Computed values

According to DFT (r2SCAN), rhombohedral Sc$_2$Hf$_2$Rh$_3$ (R-3m, #166) has a mean Bader charge on scandium atoms of 1.50 e, a mean Bader charge on hafnium atoms of 1.58 e and a mean Bader charge on rhodium atoms of -2.06 e.
At the DFT (r2SCAN) level, YbCu4Al8 (I4/mmm) shows a ΔE$_f$ of -0.33 eV/atom.
According to DFT (r2SCAN), LaNi8Si3 (C2/c) has a Si 3p electron count per atom (filled states) of 3.1 and an occupied Si 3p band center relative to the Fermi level of -4.52 eV.
At the DFT (r2SCAN) level, hexagonal SnTaS$_2$ (P6$_3$/mmc, #194) shows a perceptual lightness L* of 70, a CIELAB red-green coordinate a* of 7, a CIELAB b* of 6 and a CIELAB chroma C* of 9.
According to DFT (r2SCAN), orthorhombic Ti$_2$Fe (Cmcm, #63) has a d ln M/d ln V of 6.12 and a modulus of hydrostatic compression of 116 GPa.
According to DFT (r2SCAN), CoIr2Ga3 (P4/mmm) has a mean Bader charge on cobalt atoms of -0.23 e, a mean Bader charge on iridium atoms of -0.93 e and a mean Bader charge on gallium atoms of 0.70 e.
According to DFT (r2SCAN), MoNi2Pd5 (Pbam) has a Ni NQCC (absolute value) of 14.7 MHz and a max. NQR freq. (Ni) of 7.40 MHz.
At the r2SCAN+rVV10 level, KCd4As3 (R-3m) shows an elastic constant C$_{11}$ of 87.9 GPa, an elastic constant C$_{12}$ of 36.8 GPa, an elastic constant C$_{13}$ of 21.4 GPa, an elastic constant C$_{33}$ of 53.8 GPa, an elastic constant C$_{44}$ of 19.4 GPa and an elastic constant C$_{14}$ of 3.7 GPa.
According to DFT (r2SCAN), TiRuIr2 (P4/mmm) has an atomic volume of 14.2 Å³ per atom.
According to DFT (r2SCAN), Hf8C5 (R-3m) has a Hf 5d electron count per atom (filled states) of 2.9, a C 2p electron count per atom (filled states) of 3.3 and an occupied C 2p band center relative to the Fermi level of -3.34 eV.
According to r2SCAN+U, trigonal Ba$_3$GdFe$_2$O$_9$ (P3m1, #156) has an energy above hull (E$_{hull}$) of 11 meV/atom and a mass density of 6.42 g/cm3.
At the DFT (r2SCAN) level, orthorhombic NbW$_2$Mo$_3$ (Imma, #74) shows a Nb 4d electron count per atom (filled states) of 4.2, an occupied Nb 4d band center relative to the Fermi level of -2.47 eV, a W 5d electron count per atom (filled states) of 4.9, an occupied W 5d band center relative to the Fermi level of -2.89 eV, a Mo 4d electron count per atom (filled states) of 5.2 and an occupied Mo 4d band center relative to the Fermi level of -2.75 eV.
According to DFT (r2SCAN), tetragonal RhPtAu$_2$ (P4mm, #99) has a shortest Rh–Pt distance of 2.70 Å and an Au–Au nearest-neighbor distance of 2.82 Å.
At the r2SCAN+rVV10 level, rhombohedral LaMg$_3$Bi$_3$ (R-3, #148) shows an energy above hull (E$_{hull}$) of 0.0 meV/atom, a cohesive energy (E$_{coh}$) of 3.08 eV/atom, a mass density of 6.18 g/cm3 and a formation energy per atom including spin-orbit coupling of -0.580 eV/atom.
At the DFT (r2SCAN) level, Cu3Al (P4/mmm) shows a mass density of 7.45 g/cm3.
At the DFT (r2SCAN) level, tetragonal Cu$_6$TaO$_8$ (I422, #97) shows an atomic volume of 12.7 Å³ per atom.
According to r2SCAN+U, cubic Cu$_3$CdTi$_4$O$_{12}$ (Im-3, #204) has a ΔE$_f$ of -2.34 eV/atom.
At the r2SCAN shifted to the HSE06 gap level, rhombohedral YSc$_2$AlS$_6$ (R3, #146) shows a direct optical absorption onset E$_{onset}$ at 1 μm⁻¹ of 3.16 eV, a calculated blueshift of the absorption onset from the bandgap of 0.41 eV, a direct optical absorption onset E$_{onset}$ at 10 μm⁻¹ of 3.33 eV, a coefficient of direct absorption for 589 nm light of 0.00 per μm and a photovoltaic efficiency limit of a 0.5 μm film from direct optical transitions of 2.6 %.
At the r2SCAN+U level, rhombohedral Ba$_2$CoB$_6$O$_{12}$ (R-3, #148) shows a VBM offset between the two spin channels of 0.36 eV and a conduction band edge splitting ΔE$_c$ between spin channels of 0.99 eV.
According to DFT (r2SCAN), monoclinic La$_5$Ni$_2$ (C2/c, #15) has a V$_{zz}$(Ni) of 5.84 ×10²¹ V/m², a η of the EFG at Ni of 0.56, a Ni NQCC (absolute value) of 22.9 MHz and a max. NQR freq. (Ni) of 12.0 MHz.
At the DFT (r2SCAN) level, tetragonal Y$_3$Zn$_2$Ga (P4/mmm, #123) shows a ΔE$_f$ of -0.48 eV/atom.
According to DFT (r2SCAN), monoclinic RhPtZn (Pm, #6) has an unscreened Drude plasma frequency ħω_p of 5.77 eV, a minimum Drude plasma frequency over polarization directions of 4.61 eV, a LSPR quality factor −ε′/ε″ (λ = 633 nm) of 0.70, a solar energy absorption of an opaque layer of 29 %, a visible light transmission (VLT) through a 10 nm film of 22 % and a hyperbolic bandwidth of 0.00 eV.
According to DFT (r2SCAN), Na2N2O3·H2O (Pbcm) has a pressure derivative of the band gap of -20.3 meV/GPa, a calculated dE_g/d ln V of 0.81 eV, a calculated logarithmic volume derivative of the minimum direct bandgap of 0.87 eV and a modulus of hydrostatic compression of 39.9 GPa.
At the DFT (r2SCAN) level, monoclinic PdAu$_2$Sn$_2$ (C2/c, #15) shows a ρλ along the worst axis of 18.4 ×10⁻¹⁶ Ω m².